r²SCAN gives Nb₂Se₂S (P2₁/m) an incompressibility of 78 GPa.
r²SCAN predicts that Ba₂Mg₃Sn₄ (C2/m) has a Ba 5p orbital occupancy per atom of 6.0, a barium 5p band centre (filled states only, Fermi level at zero) of -14.31 eV, a Sn 5s orbital occupancy per atom of 1.6, a tin 5s band centre (filled states only, Fermi level at zero) of -7.66 eV, a Sn 5p orbital occupancy per atom of 3.8 and a tin 5p band centre (filled states only, Fermi level at zero) of -2.43 eV.